Simulation summary

Crystal, Symmetry, Case, Method, Remark, Result
Ga-Zn-O in the amorphous phase (Ga:Zn at. ratio 1:5), -, "Zn atom (bonded to 4 O; 3.18 Å from the defect) at interstitial H (charge +1; as a hydroxyl; nearest metals Zn at 2.3 Å, Zn at 2.4 Å, Zn at 2.5 Å, Zn at 2.7 Å and Zn at 2.7 Å)", r²SCAN, "not checked against measurements; a learned potential made the glass; includes a lasting rearrangement of the glass; without the cell's charged background, about 0.2 eV higher per unit of positive charge; with the core hole its sign may differ", initial-state chemical shift of the Zn 1s binding energy from its mean in the defect-free film 0.07 eV; defect-induced initial-state shift in the Zn 1s binding energy of the same atom -0.04 eV
the gas-phase ion-pair formation e⁻ + CH2OH → CH2⁺ + OH⁻ + e⁻, -, parent molecule: hydroxymethyl radical, ωB97M-V//ωB97X-D3(BJ), not checked against measurements, thermochemical onset at 0 K 13.13 eV
wurtzite GaN with Y on 33.3% of the cation sites, -, "stress-free, one quasi-random Ga32Y16N48 cell", HSE, the same calculation in r2SCAN+rVV10 missed its lab check, "ε∞ perpendicular to c 5.57; electronic contribution-only relative permittivity ε∞,33, 3 ∥ c 5.62"
amorphous In-Zn oxide (In:Zn = 1:3), -, "O atom (bonded to 1 In and 3 Zn; 2.54 Å from the defect) at interstitial H (charge -1; as a hydroxyl; nearest metals Zn at 2.2 Å, Zn at 2.3 Å, Zn at 2.4 Å, Zn at 2.6 Å and In at 2.8 Å)", HSE06 on r2SCAN geometries, "such values missed their lab check; a learned potential made the glass; it may ionize in a larger cell; metals trap two of the electrons, and in HSE06 such forms are almost never as stable as charge +1", NQCC C_Q for ¹⁷O 2.82 MHz
gas-phase dissociation SiH3(SMe)⁻ (in loosely held pieces) → SiH2(SMe)⁻ + H, -, -, ωB97M-V//ωB97X-D3(BJ), not checked against measurements; the ion is at best metastable, dissociation energy D_0 1.98 eV
anatase TiO2 with 4 In for Ti and 4 Ta for Ti in 8 formula units, -, "lowest arrangement found, stress-free, space group P2/c, the ideal anatase cell's axes a ≤ b, single domain at 0 K and fixed strain", r2SCAN+rVV10 with PBEsol's Born charges and ε∞, this method missed its lab check, smallest principal value of the zero-frequency dielectric tensor 10.6; median eigenvalue of the static permittivity tensor εs 11.9; largest principal static dielectric constant 13.3
argutite (germanium dioxide), -, "Va(Ge)-Si(Ge) complex, lowest-energy configuration for each charge state", r²SCAN, not checked against measurements, "relaxation volume at charge -3, Fermi level at the top of the valence band 3.6 Å3; relaxation volume (charge state -3, electron reservoir at the CBM) -21.1 Å3"
CuAu-type In0.5Ga0.5As, -, "Va(Ga), alternating In and Ga (001) planes (real alloy largely random), charge state -3", r²SCAN, -, average Bader charge of 4 As atoms 2.2 Å from the defect center -0.54 e; average Bader charge of 4 In atoms 4.0 Å from the defect center 0.67 e; average Bader charge of 4 In atoms 4.1 Å from the defect center 0.67 e; average Bader charge of 4 Ga atoms 4.1 Å from the defect center 0.63 e
amorphous In-Ga-Zn oxide (In:Ga:Zn = 10:1:1), -, "In atom (bonded to 6 O at 2.12 to 2.41 Å), defect-free, quenched sample 3", HSE06 on r2SCAN geometries, "such values missed their lab check, which had only other elements; a learned potential made the glass", ¹¹⁵In NMR quadrupolar coupling parameter C_Q -240 MHz
aqueous cleavage of the Si-O bond of Si(CH2Cl)(OH)2-OSiH3 (a cluster model of a low-k film or a silane's monolayer) by HF, -, "3 added explicit waters, c(etchant) = 1 mol/L, along the associative path", ωB97M-V/SMD//B3LYP-D4, this method missed its lab check, electronic energy of the product complex relative to the isolated reactants -48.0 kJ mol⁻¹
solution equilibrium [Co(H2O)6]^3+ + C2H8N2 <=> [Co(C2H8N2)(H2O)4]^3+ + 2 H2O with water as the solvent, -, "ligand, in any protonation state: ethylenediamine", ωB97M-V/C-PCM//B3LYP-D4 with no outer waters, the same calculation in ωB97M-V/SMD missed its lab check, log10 of the stability constant at 25 °C 34.6
"tetragonal Hf0.5Zr0.5O2:Ga,Ta (P42/nmc, 3.12% Ga and 3.12% Ta relative to all cations)", -, "zero stress, one Hf15Zr15GaTaO64 special quasirandom structure (SQS)", HSE06 on r2SCAN+rVV10 geometries, the same calculation in r2SCAN+rVV10 missed its lab check, ΔE vs. Pca2_1 34.9 meV per formula unit
Mo, Im-3m, interstitial O, RPBE + defect scattering theory, -, "residual resistivity increase per at.% of defects, dilute limit 7.13 μΩ cm per at.%"
tetragonal P42/nmc Hf0.5Zr0.5O2 with Te substituting 3.12% of the cations, -, "zero stress, one Zr16Hf15TeO64 special quasirandom structure (SQS)", r2SCAN+rVV10, -, calculated density 8.184 g/cc; effective polar vibrational mode frequency 176 1/cm
hexagonal lanthanum rhodium boride LaRh3B2, "P6/mmm, hexagonal", geometry optimized at the r²SCAN level, r2SCAN + spin-orbit coupling, -, average carrier speed at the Fermi level 5.73 ×10⁵ m/s
a-In–Ga–Zn–O with cation ratio In:Ga:Zn = 3:1:1, -, "Ga atom (bonded to 4 O; 3.75 Å from the defect) at interstitial H (charge +1; as a hydroxyl; nearest metals Zn at 2.4 Å, Zn at 2.4 Å, In at 2.6 Å, Zn at 2.8 Å and Zn at 2.9 Å)", HSE06 on r2SCAN geometries, such values missed their lab check; a learned potential made the glass, gallium-71 quadrupolar coupling C_Q -25.4 MHz